* gas-phase dissociative electron attachment e⁻ + SbMe2(NEtMe) → SbMe2 + NEtMe⁻: PBE0-D3(BJ)//ωB97X-D3(BJ) (remark: not checked against measurements) 0 K thermochemical threshold energy 1.60 eV
* gaseous Hf(OEt)4, name: tetraethoxohafnium: binary-encounter-Bethe (BEB) theory on G0W0 levels//ωB97X-D3(BJ) (remark: not checked against measurements) total electron ionization cross section at 10 eV 0.0555 Å², total electron ionization cross section at 12 eV 1.23 Å², total electron ionization cross section at 15 eV 4.42 Å², total electron ionization cross section at 20 eV 12.1 Å², total electron ionization cross section at 30 eV 23.4 Å², total electron ionization cross section at 50 eV 33.1 Å²
* gas-phase addition MoO2(acac)2 + BCl3 → MoO(BCl2O)(acac)2Cl, acac: acetylacetonate: ωB97M-V//ωB97X-D3(BJ) (remark: not checked against measurements) TS enthalpy at 298 K relative to separated reactants (singlet pathway, step 2 of 2) -17.7 kJ/mol
* amorphous oxide of In and Ga in the atomic ratio 1:2, O atom (bonded to 3 Ga; 3.95 Å from the defect) at interstitial H (charge -1; as H on metal; nearest metals In at 1.8 Å, Ga at 1.9 Å, Ga at 2.6 Å, In at 2.7 Å and Ga at 3.2 Å): r2SCAN (remark: not checked against measurements; a learned potential made the glass; usually not the lowest form at this charge; without the cell's charged background, about 0.2 eV higher per unit of positive charge; with the core hole its sign may differ) initial-state ΔBE(O 1s) vs. the O mean in the defect-free film 0.21 eV, ΔE_B(O 1s, initial state) with respect to the same site in the defect-free cell -0.13 eV
* O vacancy near the SiO₂/strained-Si₀.₇₅Ge₀.₂₅(110) interface, strain set by Si, 0.3 Å into the amorphous SiO2 from interface 1, at a site bonded to 2 Si: HSE06 (remark: one site in one model; this method missed its lab check) isotropic part of the 29Si hyperfine tensor at the atom with the largest spin, charge state -1 -283.5 MHz
* 4-atom niobium cluster on the (111) surface of silver, lowest form found, unreacted with the surface: RPBE (remark: the same calculation in r2SCAN+rVV10 missed its lab check) energy released per atom when isolated adatoms aggregate into the cluster (positive if exothermic) 2.26 eV, energy required to detach a single atom from the cluster onto the bare surface as an isolated adatom 3.09 eV, E_form per atom (vs. bulk metal) 1.97 eV, per-atom atomization energy of the supported cluster, to free atoms and the bare surface 4.41 eV, dissociation energy into adsorbed 2-atom and 2-atom clusters 2.65 eV
* a-InGaZnO (In:Ga:Zn = 10:1:1), In atom (neighbours O at 2.05, 2.06, 2.13, 2.24 and 2.25 Å; nearest metal In at 3.10 Å; 3.58 Å from the defect) at an O vacancy (charge +2; the missing O was bonded to 2 In and 1 Ga; nearest metals Ga at 1.3 Å, In at 2.4 Å, In at 2.5 Å, Zn at 2.9 Å and In at 3.3 Å): r2SCAN ΔSCF (remark: not checked against measurements; a learned potential made the glass; includes a lasting rearrangement of the glass; without the cell's charged background, about 0.2 eV higher per unit of positive charge) In 3d core-level binding energy shift relative to the In average in the defect-free film -0.17 eV
* GaN, rhenium-for-gallium substitution, charge +3, spin 1/2, about Cs symmetry, nucleus: Ga with 4 N at 1.91 to 2.09 Å, 3.29 Å from the atom with the most spin: HSE06 (remark: the isotropic part lacks core polarization) gallium-69 hyperfine parameter along the principal axis of weakest coupling 5.24 MHz, intermediate-magnitude principal value of the ⁶⁹Ga hyperfine tensor 6.20 MHz, principal value of A(⁶⁹Ga) with the greatest magnitude 7.24 MHz